Crystal	Symmetry	Functional	Result
corundum-type Co4Nb2O9	-	r²SCAN+U	average phonon frequency of the Co atoms 197 cm-1; average phonon frequency of the Nb atoms 242 cm-1; average phonon frequency of the O atoms 423 cm-1
AgSeF6	Fm-3m	DFT (r2SCAN)	DOS-weighted average phonon frequency ωav 209 cm-1; Debye temperature from the mean lattice vibrational frequency 401 K; largest gap in the vibrational density of states (VDOS) 45 cm-1; zero-point vibrational energy 38.9 meV per atom; cV(298 K) 0.595 kJ/(kg K)
K2GeAs2	Ibam	r²SCAN+rVV10	average phonon frequency of the K atoms 104 cm-1; average phonon frequency of the Ge atoms 186 cm-1; average phonon frequency of the As atoms 135 cm-1
Mg2NiF6	P42/mnm	r²SCAN+U	average phonon frequency of the Mg atoms 349 cm-1; average phonon frequency of the Ni atoms 238 cm-1; average phonon frequency of the F atoms 316 cm-1
BaSr2CrO5	I4/mcm	r²SCAN+U	average phonon frequency of the Ba atoms 96 cm-1; average phonon frequency of the Sr atoms 138 cm-1; average phonon frequency of the Cr atoms 346 cm-1; average phonon frequency of the O atoms 347 cm-1
MnN2Se2	C2/m	r²SCAN+rVV10	average phonon frequency of the Mn atoms 222 cm-1; average phonon frequency of the N atoms 467 cm-1; average phonon frequency of the Se atoms 145 cm-1
K3PS4	Pnma	r²SCAN+rVV10	average phonon frequency of the K atoms 111 cm-1; average phonon frequency of the P atoms 410 cm-1; average phonon frequency of the S atoms 222 cm-1
PdGa	P213	DFT (r2SCAN)	average phonon frequency of the Pd atoms 132 cm-1; average phonon frequency of the Ga atoms 153 cm-1
ordered MgSe0.8S0.2	Immm	DFT (r2SCAN)	average phonon frequency of the Mg atoms 205 cm-1; average phonon frequency of the Se atoms 136 cm-1; average phonon frequency of the S atoms 207 cm-1
kilchoanite (Ca3Si2O7)	-	DFT (r2SCAN)	average phonon frequency of the Ca atoms 223 cm-1; average phonon frequency of the Si atoms 585 cm-1; average phonon frequency of the O atoms 477 cm-1
Ca2ZrSnO6	R3	DFT (r2SCAN)	average phonon frequency of the Ca atoms 212 cm-1; average phonon frequency of the Zr atoms 236 cm-1; average phonon frequency of the Sn atoms 217 cm-1; average phonon frequency of the O atoms 410 cm-1
La3BeAlS7	P63	DFT (r2SCAN)	average phonon frequency of the La atoms 104 cm-1; average phonon frequency of the Be atoms 457 cm-1; average phonon frequency of the Al atoms 268 cm-1; average phonon frequency of the S atoms 229 cm-1
AgCuCdGeSe4	I-4	r²SCAN+rVV10	DOS-weighted average phonon frequency ωav 137 cm-1; Debye temperature from the mean lattice vibrational frequency 263 K; largest gap in the vibrational density of states (VDOS) 43 cm-1; zero-point vibrational energy 25.5 meV per atom; cV(298 K) 0.283 kJ/(kg K)
Rb2CuTaS4	Fddd	r²SCAN+rVV10	average phonon frequency of the Rb atoms 69 cm-1; average phonon frequency of the Cu atoms 132 cm-1; average phonon frequency of the Ta atoms 155 cm-1; average phonon frequency of the S atoms 241 cm-1
LaY2In3Te6	C2/m	r²SCAN+rVV10	average phonon frequency of the La atoms 101 cm-1; average phonon frequency of the Y atoms 127 cm-1; average phonon frequency of the In atoms 56 cm-1; average phonon frequency of the Te atoms 89 cm-1
MgV2O6	C2/c	DFT (r2SCAN)	average phonon frequency of the Mg atoms 287 cm-1; average phonon frequency of the V atoms 408 cm-1; average phonon frequency of the O atoms 439 cm-1
K3SbSe4	R3c	r²SCAN+rVV10	average phonon frequency of the K atoms 109 cm-1; average phonon frequency of the Sb atoms 158 cm-1; average phonon frequency of the Se atoms 118 cm-1
BaSrMgSi2O7	P21	DFT (r2SCAN)	average phonon frequency of the Ba atoms 107 cm-1; average phonon frequency of the Sr atoms 132 cm-1; average phonon frequency of the Mg atoms 358 cm-1; average phonon frequency of the Si atoms 588 cm-1; average phonon frequency of the O atoms 473 cm-1
BaSbF5	Pbcm	DFT (r2SCAN)	average phonon frequency of the Ba atoms 103 cm-1; average phonon frequency of the Sb atoms 164 cm-1; average phonon frequency of the F atoms 253 cm-1
CuGaBrCl3	P1	r²SCAN+rVV10	average phonon frequency of the Cu atoms 96 cm-1; average phonon frequency of the Ga atoms 191 cm-1; average phonon frequency of the Br atoms 117 cm-1; average phonon frequency of the Cl atoms 186 cm-1
AgScSeS	Cm	DFT (r2SCAN)	average phonon frequency of the Ag atoms 62 cm-1; average phonon frequency of the Sc atoms 195 cm-1; average phonon frequency of the Se atoms 141 cm-1; average phonon frequency of the S atoms 226 cm-1
BaAu2SnSeS3	P1	r²SCAN+rVV10	average phonon frequency of the Ba atoms 66 cm-1; average phonon frequency of the Au atoms 73 cm-1; average phonon frequency of the Sn atoms 141 cm-1; average phonon frequency of the Se atoms 148 cm-1; average phonon frequency of the S atoms 242 cm-1
gamma-SeO2	Pmc21	r²SCAN+rVV10	average phonon frequency of the Se atoms 232 cm-1; average phonon frequency of the O atoms 427 cm-1
2H-LiNbS2	P63/mmc	DFT (r2SCAN)	average phonon frequency of the Li atoms 283 cm-1; average phonon frequency of the Nb atoms 222 cm-1; average phonon frequency of the S atoms 297 cm-1